Calculated properties

1. Hf2 Mg1 Pt2 in P4/mbm: r2SCAN L* 77, a* (CIELAB colour) 0.00, yellowness (b*) 5, chroma C* 5
2. Ca3 Ga4 Ge4 in C2/m: r2SCAN L* 76, a* (CIELAB colour) 2, yellowness (b*) -1, chroma C* 2
3. Cd1 K2 Rb2 Sb2 in R-3m: r2SCAN+rVV10 shifted to the HSE06 gap theoretical excess of the optical onset over the energy gap 0.58 eV, direct absorption onset at α = 10 μm⁻¹ 2.36 eV, maximum theoretical PV efficiency for a 0.5-micrometer-thick absorber (direct absorption only) 17.4 %
4. Si1 Sr1 Zn1 in P-6m2: r2SCAN PDOS(E_F) of strontium 4d orbitals per eV per atom of Sr 0.49, PDOS(E_F) of zinc 3d orbitals per eV per atom of Zn 0.013, PDOS(E_F) of silicon 3p orbitals per eV per atom of Si 0.30